Computed values

According to HSE06, Na₂PtO₃ [Fddd, no. 70] has a computed electronic band gap of 3.28 eV.

According to r²SCAN, TaNbIrPt [Pmmm, no. 47] has a mean ε2 over 800–2500 nm (interband only, no Drude term) of 16.

At the r²SCAN level, SrBi₂O₆ [P6₃/mcm, no. 193] shows an electron effective mass of 0.47 m_e.

At the r²SCAN level, Y2Au4Ga3Ge [P-4m2] shows a reflectance at 450 nm of 49 %, a reflectance at 550 nm of 55 %, a reflectance at 633 nm of 60 % and a reflectance at 650 nm of 61 %.

At the r²SCAN level, Fe₅Sn [P3̄m1, no. 164] shows a logarithmic derivative of the magnetic moment with respect to volume of 0.65 and a bulk modulus (K) of 142 GPa.

At the r2SCAN+rVV10 level, Nb₂PtSe₂S₄ [C2/m, no. 12] shows an E_f of -0.94 eV atom⁻¹.

At the r²SCAN level, CaWN₃ [C2/m, no. 12] shows a hole effective mass at 2 degrees from the crystallographic a direction of 0.94 m_e, an effective hole mass parallel to b of 4.0 m_e and a mh at 2° to the (001) plane normal of 13 m_e.

At the r²SCAN level, Sr₂ScRh₄Sb₃ [P4̄m2, no. 115] shows a ⟨V_Bader⟩(Sr) of 18.5 Å^3, a ⟨V_Bader⟩(Sc) of 12.0 Å^3, a ⟨V_Bader⟩(Rh) of 23.5 Å^3 and a ⟨V_Bader⟩(Sb) of 24.8 Å^3.

According to r²SCAN, BaPdPtAl₅ [Imm2, no. 44] has a density of states at the Fermi energy of 0.28 per eV per atom.

According to r²SCAN, YSc₂Mg [P4/mmm, no. 123] has an absorption cross section per unit volume of a small sphere in water from 400 to 700 nm of 23 μm²/μm³ and an absorption cross section per unit volume of a small sphere in water from 700 to 1350 nm of 6.2 μm²/μm³.

At the r2SCAN+rVV10 level, Pb4GeS5 [I4] shows a n(Pb 6s) per atom summed over filled states of 1.9, a barycentre of the filled part of the Pb 6s band referenced to the valence band edge Ev of -7.43 eV, a n(Pb 6p) per atom summed over filled states of 1.5, a n(Ge 4s) per atom summed over filled states of 1.9, a barycentre of the filled part of the Ge 4s band referenced to the valence band edge Ev of -6.71 eV and a n(Ge 4p) per atom summed over filled states of 1.8.

According to r²SCAN, LaAcNb₂O₈ [I4̄, no. 82] has a La-site Vzz of -5.70 ×10²¹ V/m², an asymmetry parameter of the electric field gradient at La of 0.00, a La NQCC (absolute value) of 28.4 MHz, a highest NQR transition frequency for La of 6.09 MHz, an Ac-site Vzz of -14.2 ×10²¹ V/m² and an asymmetry parameter of the electric field gradient at Ac of 0.00.

According to r2SCAN+SOC, C₂₀H₂₂Br₂N₂O₂ [P1̄, no. 2] has a magnitude of the valence-band spin splitting of 0.00 meV, a valence-band spin-splitting constant of 0.00 eV Å, an energy separation of the spin-split conduction bands of 0.00 meV and a spin-splitting parameter α of the conduction band of 0.00 eV Å.

According to r2SCAN shifted to the HSE06 gap+SOC, Li₂Ba₂BiP [P6̄m2, no. 187] has a long-wavelength refractive index of 2.99, an optical permittivity ε_opt of 8.92, an index of refraction n for 589 nm light of 3.65, a birefringence Δn at long wavelengths of 0.208, a birefringence (λ = 589 nm) of 0.488 and an E_onset (direct absorption, α = 1/μm) of 1.13 eV.

At the r²SCAN level, LaFeGe₃ [Cmmm, no. 65] shows a density of states at the Fermi energy of 0.37 per eV per atom.

At the r²SCAN level, Ba2Pd5Ge3 [Ibam] shows a plasma frequency ωp of 3.05 eV, an rms Fermi velocity ⟨v_F²⟩^(1/2) of 3.59 ×10⁵ m/s, a ρλ of 21.1 ×10⁻¹⁶ Ω m², a plasma frequency along the direction where it is lowest of 2.60 eV, an ωp,max of 3.70 eV and a ρ × λ (best axis) of 14.7 ×10⁻¹⁶ Ω m².